At the LAK on r2SCAN geometries level, a Ga atom (bonded to 4 O; 3.72 Å from the defect) at an O vacancy holding one H (charge -1; as H on metal; the missing O was bonded to 2 In and 1 Ga; nearest metals Ga at 1.8 Å, In at 1.8 Å, In at 2.0 Å, Ga at 3.2 Å and Ga at 3.2 Å) in amorphous In-Ga-Zn-O (In:Ga:Zn = 1:3:2) (remark: such values missed their lab check; a learned potential made the glass; it may ionize in a larger cell; metals trap two of the electrons, and in HSE06 such forms are almost never as stable as charge +1) shows a quadrupole coupling C_Q of ⁷¹Ga of -14.1 MHz.
According to HSE06 on r2SCAN geometries, a Ga atom (bonded to 4 O; 3.16 Å from the defect) at an O vacancy (charge +2; the missing O was bonded to 1 In and 2 Ga; nearest metals In at 2.0 Å, Ga at 2.7 Å, Ga at 3.0 Å, Ga at 3.2 Å and Ga at 3.7 Å) in low-density a-InGaZnO<sub>4</sub> (ρ = 4.75 g/cm³) (remark: such values missed their lab check; a learned potential made the glass; includes a lasting rearrangement of the glass) has a quadrupole coupling C_Q of ⁷¹Ga of 22.6 MHz.
At the HSE06 on r2SCAN geometries level, a Ga atom (bonded to 5 O; 2.91 Å from the defect) at interstitial H (charge -1; as H on metal; nearest metals Ga at 1.6 Å, Ga at 2.4 Å, Ga at 2.9 Å, Ga at 3.0 Å and Zn at 3.1 Å) in amorphous Ga-Zn oxide (Ga:Zn = 5:1) (remark: such values missed their lab check; a learned potential made the glass; usually not the lowest form at this charge; the sign means little, as η is near 1) shows a quadrupole coupling C_Q of ⁷¹Ga of 11.3 MHz.
At the HSE06 on r2SCAN geometries level, a Ga atom (neighbours O at 1.82, 1.90, 1.97 and 1.98 Å; H at 1.74 Å; nearest metal Ga at 2.79 Å; 1.74 Å from the defect) at interstitial H (charge -1; as H on metal; nearest metals Ga at 1.7 Å, In at 2.0 Å, Ga at 3.1 Å, Ga at 3.2 Å and Ga at 3.2 Å) in amorphous In-Ga mixed oxide with a molar In-to-Ga ratio of 1:5 (remark: such values missed their lab check; a learned potential made the glass; usually not the lowest form at this charge; includes a lasting rearrangement of the glass) shows a quadrupole coupling C_Q of ⁷¹Ga of -6.7 MHz and a field-gradient asymmetry η of 0.50.